First-principles data

PBE0-D3(BJ)//ωB97X-D3(BJ) predicts that the gas-phase dissociation GaPhCl2 → GaPhCl + Cl (remark: not checked against measurements) has a ΔE_diss(0 K) of 4.36 eV.

B2GP-PLYP-D3(BJ)//ωB97X-D3(BJ) gives the gas-phase dissociation TiCpBr3 → TiBr3 + Cp (remark: not checked against measurements) a ΔE_diss(0 K) of 3.65 eV.

PBE0-D3(BJ)//ωB97X-D3(BJ) predicts that the gas-phase dissociation Se(CF3)Cl → SeCl + CF3 (remark: not checked against measurements) has a ΔE_diss(0 K) of 2.41 eV.

ωB97M-V//ωB97X-D3(BJ) gives the gas-phase dissociation PClBr2 → PBr2 + Cl (remark: not checked against measurements) a ΔE_diss(0 K) of 3.26 eV.